First-principles data

[r2SCAN] orthorhombic CaYNi2Si4 (Amm2, No. 38): orbital-resolved DOS at E_F for Ca 3d (eV⁻¹ per Ca atom) = 0.25, orbital-resolved DOS at E_F for Y 4d (eV⁻¹ per Y atom) = 0.49, orbital-resolved DOS at E_F for Ni 3d (eV⁻¹ per Ni atom) = 0.32, orbital-resolved DOS at E_F for Si 3p (eV⁻¹ per Si atom) = 0.23
[r2SCAN] orthorhombic PuFe2GeC (Cmcm, No. 63): electronic density of states at the Fermi level N(E_F) = 0.94 per eV per atom
[r2SCAN] Sc4PtAu3 (Pmm2): Im ε_inter at ħω = 3 eV = 8.9, Im ε_inter at ħω = 5 eV = 8.6
[r2SCAN] hexagonal LaAuAs (P6_3/mmc, No. 194): NN Au–As separation = 2.69 Å, NN La–Au separation = 3.05 Å, NN La–As separation = 3.15 Å